Task: estimate the r2SCAN+rVV10 result for a Zr atom (bonded to 3 N and 5 C) of intact adsorbed ZrCp(NMe2)3 on bare (110)-oriented molybdenum surface (surface coverage 0.89 nm⁻²).
Answer: internuclear distance of the zirconium-nitrogen bond 2.24 Å, shortest Zr–C bond length 2.63 Å, length of the longest zirconium–carbon bond 2.65 Å and Δz above the uppermost heavy atom of the adsorbate-free surface 2.9 Å